With DFT (r2SCAN), we obtain for Hf4AlGeC2 [P-6m2] a principal component of the electric field gradient at the aluminum site of -5.06 ×10²¹ V/m², a quadrupole asymmetry parameter for aluminum of 0.00, an absolute value of the nuclear quadrupole coupling constant of aluminum of 17.9 MHz, a highest zero-field quadrupole resonance frequency of the Al nuclei of 5.38 MHz, a principal component of the electric field gradient at the germanium site of -20.9 ×10²¹ V/m² and a quadrupole asymmetry parameter for germanium of 0.00.